## CdHgTe₂ (space group P2), superlattice, 1/1 stacking
PBE results
mean bond length at the Hg site for 2-fold coordination: 2.795 angstrom
mean bond length at the Cd site for 2-fold coordination: 2.829 angstrom